Formula; Symmetry; Functional; Result
spinel ZnGa2O4; -; evGW0; theoretical VBM–CBM gap 5.30 eV
Cu3AlSe4; I-42m; r2SCAN; V/N 20.9 Å³ per atom